Calculated properties

Ag (elemental silver) (Fm-3m), (111) cleavage, cut between atomic planes 2.37 Å apart / r²SCAN / rigid decohesion energy at an opening of 0.15 Å: 0.061 J/m² / rigid decohesion energy at an opening of 0.3 Å: 0.199 J/m² / rigid decohesion energy at an opening of 0.45 Å: 0.373 J/m² / rigid decohesion energy at an opening of 0.51 Å: 0.445 J/m² / rigid decohesion energy at an opening of 0.6 Å: 0.553 J/m² / rigid decohesion energy at an opening of 0.8 Å: 0.781 J/m²
monoclinic HfO2(001) between Ti3AlC(001) electrodes, O atom (bonded to 3 Hf at 1.99 to 2.12 Å; 3.0 Å from the defect's centre; 4.3 Å into the monoclinic HfO2(001) from the electrode's outer plane) at Al on Hf's site (2.8 Å into the monoclinic HfO2(001) from the electrode's outer plane) in a stack / LAK ΔSCF on r2SCAN geometries (remark: atoms' shifts narrowly missed their lab check; one small model of the interface; the stack's own moments are left out) / XPS binding-energy shift of O 1s from the same atom's defect-free value: -0.65 eV
B4 zinc(II) oxide, Ta on the Zn site, charge +3, no free-carrier scattering, 1e20 defects/cm³ / PBEsol (partly with r2SCAN force constants) + T-matrix and Boltzmann transport (remark: the same calculation in r2SCAN missed its lab check on dopants that give free carriers; the defect's scattering is probably a little low) / avg. phonon-defect scattering rate (ΔIFC only, f = 1.5 THz): 73 ns⁻¹ / avg. phonon-defect scattering rate (ΔIFC only, f = 2 THz): 47 ns⁻¹ / avg. phonon-defect scattering rate (ΔIFC only, f = 3 THz): 100 ns⁻¹ / avg. phonon-defect scattering rate (ΔIFC only, f = 4 THz): 93 ns⁻¹
gaseous Si(SH)3, name: tris(sulfanyl)silicon / B2GP-PLYP-D3(BJ)//ωB97X-D3(BJ) (remark: not checked against measurements) / vertical ionization potential: 7.69 eV / adiabatic IE: 6.64 eV / vertical electron affinity (VEA): 1.35 eV / adiabatic EA: 2.21 eV / negative-ion vertical detachment energy: 3.06 eV
α-cristobalite SiO2(101) with 4.9 single silanols per nm², N atom (in C8H19HfN2; bonded to 2 C and Hf) of the adsorbed product of the step O-Hf(NEt2)3* → O-Hf(NEt2)(NEtCHMe)* + HNEt2 (earlier: Hf(NEt2)4 binds at O-H and loses NEt2 as HNEt2), coverage 0.61 per nm² / r2SCAN ΔSCF on r2SCAN+rVV10 geometries (remark: its lab check passed, but had no case like this; the product may have lower forms) / binding energy Eb of the nitrogen 1s level with respect to the vacuum level of the surface without adsorbates (calibrated to one measured line): 402.33 eV
diamond cubic silicon (Fd-3m), complex of a Cl interstitial defect and a S substitutional, charge 0, spin 1/2, about Cs symmetry, nucleus: S with 2 Si at 2.18 Å, part of the defect, 3.28 Å from the atom with the most spin / r2SCAN on HSE06 geometries / spin-up minus spin-down electron count in the atom's Voronoi cell: 0.020 electrons
a-InGaZnO4 cooled at a rate of 3 × 10¹² K/s, O atom (bonded to 1 In, 1 Ga and 1 Zn; to 2 In, 1 Ga and 1 Zn without the defect; 3.58 Å from the defect) at an O vacancy (charge +2; the missing O was bonded to 1 In, 1 Ga and 1 Zn; nearest metals Zn at 2.3 Å, Zn at 2.8 Å, Ga at 3.0 Å, Ga at 3.0 Å and In at 3.2 Å) / r²SCAN (remark: not checked against measurements; a learned potential made the glass; without the cell's charged background, about 0.2 eV higher per unit of positive charge; with the core hole its sign may differ) / initial-state oxygen 1s core-electron binding energy minus its mean value in the film without defects: 0.01 eV / O 1s binding energy shift in the initial-state approximation, relative to the same atom without the defect: -0.37 eV
the gas-phase reaction Sn(tBu)(NMe2)3 + NH3 → Sn(NH2)(NMe2)3 + isobutane / ωB97M-V//PBE0-D3(BJ) (remark: not checked against measurements; the barrier from the reactants' complex may be much higher) / single-step enthalpy barrier at 298 K from separated reactants: 191.2 kJ mol⁻¹ / GTS − ΣG(separated reactants) at 298 K and 1 bar, one step: 238 kJ mol⁻¹ / GTS − ΣG(separated reactants) at 500 K and 1 bar, one step: 269 kJ mol⁻¹ / GTS − ΣG(separated reactants) at 700 K and 1 bar, one step: 299 kJ mol⁻¹